DFT results

Compound  Space group  Case  Theory  Mobility of electrons at 600 K by AMSET along the second-best axis [cm²/(V s)]  Share of polar phonons in the pure crystal's scattering of electrons at 600 K [%]  Rate at which polar phonons scatter electrons in the pure crystal at 600 K [per ps]  Mobility with 10¹⁹ electrons per cm³ at 600 K by AMSET [cm²/(V s)]  Conductivity with 10¹⁹ electrons per cm³ at 600 K by AMSET [S/cm]  Peak power factor with electrons at 600 K by AMSET along the best axis [μW/(cm K²)]
HgZnSnTe4  I-4  temperature: 600, carriers: electrons, doping: 19  r²SCAN  43  96  101.5  30  49  21.4